Within rev-vdW-DF2, the reaction Rh(cod)(Cp)* → Rh(Cp)* + cod* on Rh(111) precovered with 7.6 O per nm² (1.57 nm² cell, cod: 1,5-cyclooctadiene) (remark: the layer has a lower arrangement that the search missed; the saddle has no imaginary mode on a rigid slab; the search may have missed a lower arrangement of the layer; DFT didn't follow the whole path) is found to have a Rh-C distance in the transition state (breaking bond) of 2.23 Å, a net Bader charge on the adsorbate in the transition state of 0.89 e and a zero-point correction to the forward barrier of 0.03 eV.